First-principles data

Crystal & Symmetry & System & Theory & Calculated band-gap energy [eV] \\
\hline
MgCdHg2Se4 & P-1 & +2.4% biaxial strain in the (010) plane & LAK & 1.89 \\
F1 Mg1 P1 Sr1 & P4/nmm, no. 129 & - & r2SCAN+rVV10 & 2.14 \\